DFT results

[DD-PBE0 on HSE06 geometries] aluminum nitride (AlN), point defect Co_Al, charge -1, spin 3/2, about C3v symmetry, nucleus: Al with 4 N at 1.89 Å, 4.99 Å from the atom with the most spin (remark: the isotropic part lacks core polarization): isotropic ²⁷Al HFCC = 1.06 MHz, ²⁷Al dipolar hyperfine coupling b (A_∥ = a_iso + 2b) = 0.25 MHz
[r2SCAN on HSE06 geometries] alpha-alumina, point defect Ir_Al, charge -2, spin 1, about C3 symmetry, nucleus: Al with 6 O at 1.91 to 1.93 Å, 2.7 Å from the atom with the most spin (remark: this charge is never the stable one; the isotropic part lacks core polarization): isotropic ²⁷Al HFCC = -3.33 MHz, ²⁷Al dipolar hyperfine coupling b (A_∥ = a_iso + 2b) = 0.70 MHz